DFT results

Compound; Space group; System; Theory; Remark; Relaxed work of separation (both faces together, in the 1×1 cell) [J/m²]; Rigid work of separation (both faces together, unrelaxed) [J/m²]; Peak traction (in rigid separation, estimated at r2SCAN's peak opening) [GPa]
RuAl; Pm-3m, #221; (211) cleavage, interlayer spacing 1.22 Å at the cut, mixed Ru/Al termination on both faces; RPBE on rescaled r2SCAN geometries; "not checked against measurements; may be of another magnetic state"; 4.70; 4.83; 29.9